Simulation summary

formula; space group; system; method; remark; result
hydroxylated monoclinic HfO2(-111), with 2.3 terminal OH and 2.3 bridging OH per nm²; -; band of the Hf-O stretch of OH bonded to Hf (one mode per cell) at the reacting site after the step O-H* + HfI4 → O-HfI3* + HI, 1.3 nm² cell; r2SCAN+rVV10; "such values missed their lab check in r2SCAN+rVV10; the product may have lower forms"; "ν̃_harm 597 cm^-1; harmonic band position after H → D exchange 589 cm^-1"
low-cristobalite SiO2(101) (single-silanol coverage: 4.9 nm⁻²); -; "band of the skeletal bend at CH bonded to two C and Ru (mixed with the antisymmetric Ru-C stretch of CH bonded to two C and Ru; one mode per cell) at the reacting site after the step O-H* + Ru(EtCp)(dmpd) → O-Ru(EtCp)* + Hdmpd (dmpd = 2,4-dimethylpentadienyl), simulation cell of 1.6 nm²"; DFT (PBEsol); "such values missed their lab check in r2SCAN+rVV10; the product may have lower forms"; ν̃_harm 564 cm^-1
hydrogen-terminated silicon (100)-(2×1) with one hydrogen atom at each end of every dimer; -; "band of the rock of CH3 bonded to C (mixed with the C-C stretch of CH2 bonded to C and Si; wag of CH2 bonded to C and Si; the highest in wavenumber of 3 such; one mode per cell) at the reacting site after the step Si-H* + Si(nPr)Cl3 → Si-Si(nPr)Cl2* + HCl, simulation cell of 1.2 nm²"; DFT (PBEsol); the product may have lower forms; ν̃_harm 1059 cm^-1
β-Si3N4(0001) functionalized with NH2 at 6.0/nm² and NH at 6.0/nm²; -; "band of the scissor of NH2 bonded to Mo (one mode per cell) at the reacting site after the step N-MoF5* + NH3 → N-MoF4(NH2)* + HF (earlier: MoF6 binds at N-H and loses F as HF; one surface proton had also moved), simulation cell of 1.5 nm²"; rev-vdW-DF2; "such values missed their lab check in r2SCAN+rVV10; the product may have lower forms"; ν̃_harm 1479 cm^-1
H/Ge(110) (H-capped everywhere but the reacting site); -; gain peak (mostly the umbrella of CH3 bonded to Si) in the infrared difference spectrum (after less before, reacting groups only, field normal to the surface, 20 cm-1 line width) of the step SiH3CH3(g) → SiH2CH3* + H* (at two bonded surface atoms (bare Ge and bare Ge)), simulation cell of 1.4 nm²; r2SCAN+rVV10; the product may have lower forms; ν̃_harm 1263 cm^-1
AlN(10-10), with one NH2 on each top Al and one H on each top N; -; band of the rock of NH2 bonded to Al (3 modes per cell) at the reacting site after the step N-H* + MoO2Cl2 → N-MoO2Cl* + HCl, 0.9 nm² cell; r2SCAN+rVV10; "the product may have lower forms; less sure, as it couples to atoms that were held"; "intensity-weighted band centre (harmonic) 737 cm^-1; harmonic band position after H → D exchange 562 cm^-1"
α-aluminum(III) oxide; -; nearest-neighbor Ca_{Al}–C_{Al} pair, charge 0, C1 symmetry, local vibrational mode: the highest of 3, mainly a stretch of O-C; RPBE at r2SCAN's lattice; its lab check passed, but had no case like this; ν_harm 1562 cm^-1
2H-moly disulfide; -; nearest-neighbor H_{i}–N_{S} pair, 2H polytype, at the measured lattice, charge 0, C3v symmetry, local vibrational mode: the 2nd highest of 5, a bend or wag of H across its bond to N, 2-fold degenerate; DFT (PBEsol); -; ν_harm 851 cm^-1
monoclinic indium gallium zinc oxide; P2/m; N_{i} center, Ga and Zn ordered in rows, charge +2, C1 symmetry, local vibrational mode: the 2nd highest of 3 found about its light atoms, an asymmetric O-N-O stretch; RPBE at r2SCAN's lattice; "its lab check passed, but had no case like this; further local modes may be missing"; ν_harm 946 cm^-1
GaN(0001) with three OH and one H2O per four surface Ga atoms (one adsorbate on each); -; "band of the torsion of OH bonded to Ga (the 2nd highest in wavenumber of 4 such; 2 modes per cell), simulation cell of 1.0 nm²"; r2SCAN+rVV10; the slab has an unscreened polarization field; "intensity-weighted band centre (harmonic) 524 cm^-1; harmonic band position after H → D exchange 392 cm^-1"